HSE06+D3(BJ) gives As<sub>4</sub>Se<sub>3</sub> (space group #166) a theoretical VBM–CBM gap of 0.00 eV. vdW-DF-cx gives NaHCl<sub>2</sub> (space group #58) (+1.5% uniaxial strain along [010]) a theoretical VBM–CBM gap of 6.02 eV. CAM-B3LYP gives CdHg<sub>2</sub>ZnTe<sub>4</sub> (space group #82) (+1.6% biaxial strain in the (001) plane) a theoretical VBM–CBM gap of 2.83 eV. MS-B86bl gives Y<sub>2</sub>Cr<sub>2</sub>C<sub>3</sub> (space group #12) (-2% biaxial strain in the (001) plane) a theoretical VBM–CBM gap of 0.00 eV. HSE06 predicts that InGa<sub>2</sub>AlAs<sub>4</sub> (space group #111) has a theoretical VBM–CBM gap of 1.36 eV. r2SCANh gives C<sub>4</sub>H<sub>5</sub>NO<sub>3</sub> (space group #19) (at 3 GPa) a theoretical VBM–CBM gap of 5.41 eV. HSE06 predicts that BaNiF6 (space group R-3m) (+3% biaxial strain in the (0001) plane) has a theoretical VBM–CBM gap of 4.04 eV. HSE06+D3 gives NbF<sub>5</sub> (space group #85) a theoretical VBM–CBM gap of 7.18 eV.